Calculated properties

We ran PBEsol+DMFT on infinite-layer CuCaO2 and found that its maximum long-time d-shell magnetic moment in the paramagnetic phase is 0.225 Bohr magnetons and its largest instantaneous d-shell magnetic moment is 0.790 Bohr magnetons.

When Co4CaSrN4 in #97 is calculated with PBEsol+DMFT, the maximum long-time d-shell magnetic moment in the paramagnetic phase is 0.094 Bohr magnetons, the largest instantaneous d-shell magnetic moment is 1.502 Bohr magnetons and the quasiparticle mass enhancement factor m*/mb is 1.353.

We ran PBEsol+DMFT on Cu3V2O8 in P21/c (remark: not the ground state) and found that its maximum long-time d-shell magnetic moment in the paramagnetic phase is 0.878 Bohr magnetons and its largest instantaneous d-shell magnetic moment is 0.964 Bohr magnetons.

We ran PBEsol+DMFT on Pt2CoCr in #123 and found that its maximum long-time d-shell magnetic moment in the paramagnetic phase is 3.276 Bohr magnetons and its largest instantaneous d-shell magnetic moment is 3.596 Bohr magnetons.